First-principles data

According to DFT-r2SCAN, Ca₂CdO₃ [Immm] has an electron effective mass of 0.42 m_e.

At the BEEF-vdW level, Pb₃Cd₂S₃Te₂ [R3m] shows an electron effective mass of 0.21 m_e.

At the DFT-PBEsol level, RbAg₂H₃ [Immm] shows an electron effective mass of 0.15 m_e.

At the TASK level, Ba2PtSe [R-3m] shows an electron effective mass of 0.40 m_e.

At the HLE16 level, K₂Li₂ThO₄ [C2/m] (remark: doubtful) shows an electron effective mass of 9.04 m_e.

At the DFT-r2SCAN level, CdZn₃SeTeS₂ [Amm2] shows an electron effective mass of 0.15 m_e.

At the DFT-PBEsol level, KAgCdS₂ [P2/c] shows an electron effective mass of 0.50 m_e.

At the DFT (LDA) level, Ag₂Al₂SSe₃ [C2] shows an electron effective mass of 0.14 m_e.

At the DFT (LDA) level, Li6AsO5I [F-43m] shows an electron effective mass of 0.52 m_e.

At the DFT-r2SCAN level, GeSn₂Se₆ [C2/m] (remark: doubtful) shows an electron effective mass of 0.36 m_e.

At the HLE17 level, BaCaAg₂P₂ [P-3m1] (remark: doubtful) shows an electron effective mass of 0.46 m_e.

According to TASK, ordered AlAs₀.₅P₀.₅ [R3m] has an electron effective mass of 0.32 m_e.

At the DFT-r2SCAN level, In₂GaAl₂Sb₅ [R3m] (remark: doubtful: the gap is so narrow that the bands may be inverted) shows an electron effective mass of 0.04 m_e.

According to mTASK, Mg₂Si₂P₃Sb [C2] has an electron effective mass of 0.33 m_e.

At the DFT-r2SCAN level, AlWN₃ [Ama2] shows an electron effective mass of 0.92 m_e.

According to DFT-r2SCAN, MgTa₂O₆ (magnesium ditantalate) [C2/m] (remark: doubtful) has an electron effective mass of 1.64 m_e.